Calculations on *Ru(CH2CHCH2)2 + *O → *Ru(CH2CHCH2)(CH2CCH2) + *OH on Ru(0001) with harmonic transition-state theory on RPBE//rev-vdW-DF2 (remark: the barrier may be far too high, as the path may not begin at the reactant's lowest pose) yield a log10 of the forward rate constant in s⁻¹ (200 °C, per site at unit coverages) of -2.6, a log10 of the forward rate constant in s⁻¹ (300 °C, per site at unit coverages) of 0.3, a log10 of the forward rate constant in s⁻¹ (400 °C, per site at unit coverages) of 2.3 and a log10 of the backward rate constant in s⁻¹ (300 °C, per site at unit coverages) of 2.8. With harmonic transition-state theory on RPBE//rev-vdW-DF2, we obtain for CH2CC* → CHCC* + H* on Mo(111) a log10 of the forward rate constant in s⁻¹ (200 °C) of 6.0, a log10 of the forward rate constant in s⁻¹ (300 °C) of 7.2, a log10 of the forward rate constant in s⁻¹ (400 °C) of 8.1 and a log10 of the backward rate constant in s⁻¹ (300 °C, per site at unit coverages) of 6.2.